DFT results

Within r2SCAN meta-GGA, BaCr<sub>10</sub>S<sub>16</sub> in P-1 is found to have an electron band mass of 2.50 m_0.
Li<sub>2</sub>InVF<sub>6</sub> in P1 was studied in r2SCAN+U, where its electron band mass equals 37.00 m_0.